Computed values

We ran r²SCAN on trigonal Li3LaSb2 [#164] and found that its splitting of the top two valence bands is 0.07 eV.

We ran r²SCAN on triclinic LiBSe3 [#2] and found that its splitting of the top two valence bands is 0.35 eV.

When rhombohedral SrPtF6 [#166] is calculated with r²SCAN, the splitting of the top two valence bands is 0.00 eV.

We ran r²SCAN+rVV10 on CaAl2Se4 [I422] and found that its splitting of the top two valence bands is 0.10 eV.

We ran r²SCAN on monoclinic Dy2GeO5 [#15] and found that its splitting of the top two valence bands is 0.08 eV.

We ran r²SCAN on trigonal TlAgSnF6 [#149] and found that its splitting of the top two valence bands is 0.00 eV.

When tetragonal Al2SiSe [#122] is calculated with r²SCAN, the splitting of the top two valence bands is 0.00 eV.

When cubic HgS [#217] is calculated with r²SCAN+rVV10, the splitting of the top two valence bands is 0.00 eV.

We ran r²SCAN on rhombohedral Fr2LiGa3F12 [#166] and found that its splitting of the top two valence bands is 0.00 eV.

When tetragonal LaYF6 [#84] is calculated with r²SCAN, the splitting of the top two valence bands is 0.00 eV.

When ZnC2H6 [P21/c] is calculated with r²SCAN+rVV10, the splitting of the top two valence bands is 0.00 eV.

When monoclinic Pb3Po2I2 [#12] is calculated with r²SCAN+rVV10, the splitting of the top two valence bands is 0.56 eV.

When rhombohedral Cs3CePm3S8 [#166] is calculated with r²SCAN+rVV10, the splitting of the top two valence bands is 0.00 eV.

When Pr2Sn2O7 pyrochlore is calculated with r²SCAN, the splitting of the top two valence bands is 0.00 eV.

When triclinic C13H9BrO [#2] is calculated with r²SCAN+rVV10, the splitting of the top two valence bands is 0.00 eV.

When CuAu-type InGaAs2 is calculated with r²SCAN+rVV10, the splitting of the top two valence bands is 0.00 eV.